Simulation summary

HfAuAg (I4mm) by GGA-PBEsol → lowest ω_opt(Γ) (< 0 if imaginary) 104.2 cm⁻¹